Computed values

tetragonal MgGa₂GeN₄ (space group No. 82); PET-MAD-S 1.6 (machine-learned potential); softest optical mode frequency at q = 0 (negative if unstable) 210.0 cm⁻¹
fluorite-type CoSi₂, +2% uniaxial strain parallel to [111]; PET-OMat-S (machine-learned potential); softest optical mode frequency at q = 0 (negative if unstable) 303.6 cm⁻¹
rhombohedral Co₃PO₄F₃ (space group No. 146); MACE-MPA-0 (machine-learned potential) (remark: doubtful: it relaxed to a cell whose proportions differ from the given one's by over 8%); softest optical mode frequency at q = 0 (negative if unstable) 60.10 cm⁻¹
beta-Sn (space group No. 141); PET-MAD-S 1.6 (machine-learned potential); softest optical mode frequency at q = 0 (negative if unstable) 40.09 cm⁻¹
tetragonal ordered LiTa₀.₅Nb₀.₅O₃ (space group No. 83); DFT (PBE); softest optical mode frequency at q = 0 (negative if unstable) -218.4 cm⁻¹
cubic Lu₂AgTl (space group No. 225), external pressure of 6 GPa; PET-MAD-S 1.6 (machine-learned potential); softest optical mode frequency at q = 0 (negative if unstable) 82.01 cm⁻¹
trigonal Ta₄WZrC₆ (space group No. 156); PET-OMAD-S (machine-learned potential); softest optical mode frequency at q = 0 (negative if unstable) 62.76 cm⁻¹
trigonal HfTa₅C₆ (space group No. 164); PET-OMat-S (machine-learned potential); softest optical mode frequency at q = 0 (negative if unstable) 72.01 cm⁻¹
cubic ordered Ge₀.₁₂₅Si₀.₈₇₅ (space group No. 215), (001) plane strained biaxially by -0.75%; GFN1-xTB (tight binding); softest optical mode frequency at q = 0 (negative if unstable) 97.34 cm⁻¹
SnGeSi4 (space group Imm2); GFN1-xTB (tight binding); softest optical mode frequency at q = 0 (negative if unstable) 51.69 cm⁻¹
tetragonal GeSe₂ (space group No. 122), +3% uniaxial strain parallel to [001]; PET-OMat-S (machine-learned potential); softest optical mode frequency at q = 0 (negative if unstable) 46.16 cm⁻¹
orthorhombic Pb₂TiSnO₆ (space group No. 38); SevenNet-0 (machine-learned potential); softest optical mode frequency at q = 0 (negative if unstable) 40.72 cm⁻¹
MoTe₄Br, sheet, -1% in-plane uniaxial strain perpendicular to the shortest lattice vector; DFT (PBEsol); softest optical mode frequency at q = 0 (negative if unstable) 17.80 cm⁻¹
Ga5AlAs6 (space group R3); GFN1-xTB (tight binding); softest optical mode frequency at q = 0 (negative if unstable) 45.91 cm⁻¹
Cr3SnO8 (space group C2/m); MACE-MPA-0 (machine-learned potential); softest optical mode frequency at q = 0 (negative if unstable) 116.8 cm⁻¹
monoclinic Li₅TaO₅ (space group No. 12); SevenNet-l3i5 (machine-learned potential); softest optical mode frequency at q = 0 (negative if unstable) 114.5 cm⁻¹
monoclinic ordered PtNiSi₀.₅Ge₁.₅ (space group No. 6); MACE-MPA-0 (machine-learned potential); softest optical mode frequency at q = 0 (negative if unstable) 69.15 cm⁻¹
tetragonal LaCuOSe (space group No. 129); DFT (PBE); softest optical mode frequency at q = 0 (negative if unstable) 49.73 cm⁻¹; one-third of the trace of the high-frequency dielectric tensor 8.125; zero-frequency electronic refractive index (directional average) 2.850
orthorhombic TiSi (space group No. 65), uniaxial strain ∥ [010]: +2%, transverse dimensions constant; DFT (PBE); softest optical mode frequency at q = 0 (negative if unstable) 105.2 cm⁻¹
trigonal ordered Ge₀.₂₅Si₀.₇₅ (space group No. 156); DFT (PBEsol); softest optical mode frequency at q = 0 (negative if unstable) 82.85 cm⁻¹
tetragonal Al₃PAs₂ (space group No. 119), -2.25% uniaxial strain parallel to [100]; DFT (r2SCAN); softest optical mode frequency at q = 0 (negative if unstable) 98.50 cm⁻¹; one-third of the trace of the high-frequency dielectric tensor 7.883; zero-frequency electronic refractive index (directional average) 2.808
orthorhombic VSnS₄ (space group No. 65); SevenNet-0 (machine-learned potential); softest optical mode frequency at q = 0 (negative if unstable) -96.27 cm⁻¹
orthorhombic ordered Ga₀.₅Al₀.₅BN₂ (space group No. 38), +1% uniaxial strain parallel to [100]; DFT (PBEsol); softest optical mode frequency at q = 0 (negative if unstable) 197.7 cm⁻¹; one-third of the trace of the high-frequency dielectric tensor 5.163; zero-frequency electronic refractive index (directional average) 2.272
TiS2, sheet; PET-MAD-S 1.6 (machine-learned potential); softest optical mode frequency at q = 0 (negative if unstable) 131.5 cm⁻¹